Simulation summary

formula & case & functional & remark & infrared intensity (per cell, field normal to the surface) [km/mol] \\
\hline
a-SiO$_{2}$ terminated by OH at an areal density of 4.1 nm⁻² & band of the antisymmetric C-H stretch of CH3 bonded to Si (6 modes per cell) at the reacting site after the step O-H* + SiMe3Cl → O-SiMe3* + HCl, lateral cell size 1.5 nm² & rev-vdW-DF2 & not checked against measurements; one small patch, and a learned potential made the glass; the product may have lower forms & 11 \\
bare α-Al2O3(0001) & band of the symmetric Si-C stretch of CH3 bonded to Si (mixed with the motion of the slab's own bonds; one mode per cell) at the reacting site after the step SiMe3(NMe2) → SiMe3* + NMe2*, 1.4 nm² cell & PBEsol & not checked against measurements; the product may have lower forms & 3.6 \\